DFT results

ωB97X-D3(BJ) gives the vapor-phase ligand metathesis of Ti(CH3)Cl3 with SiH2Cl2 giving TiH(CH3)Cl2 and SiHCl3 a length of the newly formed Ti–H bond in the first product of 1.68 Å, a Mayer bond order of the new Ti-H bond in the first product of 0.97, a q_Ti (Hirshfeld, product 1) of 0.47 e, a distance between the newly bonded Si and Cl atoms in the second product of 2.03 Å, a Mayer bond order of the new Si-Cl bond in the second product of 1.22 and a Hirshfeld charge at the Si center of the second product of 0.35 e.